First-principles data

crystal	space group	system	theory	result
ScIrS₃	R-3, #148	-	r²SCAN	bulk modulus 117 GPa
Zn₁₂GaAl₃Sb₈Te₁₀	P2₁, #4	-	r2SCAN+rVV10	formation energy -0.36 eV/atom
LaBiTc₂O₁₀	P1, #1	-	r²SCAN	shear modulus 15 GPa; Young's modulus 37 GPa
WBe₂	I4/mmm, #139	(1 0 3)-oriented surface	r²SCAN	work function 5.09 eV
2H-WS₂	P6₃/mmc, #194	-	rev-vdW-DF2	net magnetic moment 0.00 μB/atom
HfZrAl₅Si	Pmma, #51	-	the Boltzmann equation for a metal (r2SCAN, scaled by Ziman's formula, with PBEsol's spin-orbit correction)	phonon-limited resistivity at 77 K by Ziman's formula in r2SCAN, with any correction for spin-orbit coupling 2.98 μΩ cm
HfTiSnO₆	P2₁/c, #14	temperature: 300	r²SCAN	lattice thermal conductivity along c at 300 K by the Boltzmann equation in r2SCAN 5.94 W/(m K)
Hf₂HgC	P6₃/mmc, #194	-	PBEsol	volume 16.8 Å³/atom
PtGe2	Fm-3m	-	r2SCAN, from the Fermi surface	mean plasma frequency 6.27 eV
ZnBeS2	P-4m2	-	HSE06	formation energy -1.04 eV/atom
ReAlSi	P4/nmm, #129	-	r²SCAN	bulk modulus 223 GPa
ZnSc₈Ti₉N₁₈	R-3m, #166	-	r²SCAN	calculated band gap 0.00 eV
LiNi₇O₈	Fm-3m, #225	-	r²SCAN	calculated band gap 0.00 eV
GaGeCN	R3m, #160	(01-18)-oriented surface	r²SCAN	surface energy 2.35 J/m2
Tc2GaAlGe2	P4mm	-	r²SCAN	shear modulus 145 GPa; Young's modulus 345 GPa
Sr₂Te₅F₂	Cmcm, #63	-	r²SCAN	width of the clear window above the lowest plasmon 0.00 eV; width of the hyperbolic range of photon energy 3.44 eV; chroma C* 1; lightness L* 86; redness a* 0.00; yellowness b* 1
Li2CdSi	F-43m	-	r2SCAN+rVV10	net magnetic moment 0.00 μB/atom
YAu₂Al₂	P4/nmm, #129	-	r²SCAN	volume 19.4 Å³/atom
Sn2Ge3SiO12	Cmm2	-	r²SCAN	shear modulus 133 GPa; Young's modulus 338 GPa
CsCuSiTe₃	C222₁, #20	-	r2SCAN+rVV10	calculated band gap 1.33 eV
CrMnSi4	C222	-	r²SCAN	energy above competing phases 68 meV/atom; states at Fermi level 0.14 per eV per atom
Na₈SrCa(CN₂)₆	Pm-3m, #221	-	r²SCAN	formation energy -0.70 eV/atom
MgAl5	P63/mmc	-	r²SCAN	net magnetic moment 0.00 μB/atom
ZrNb₂C₃	I4/mmm, #139	-	r²SCAN	volume 11.8 Å³/atom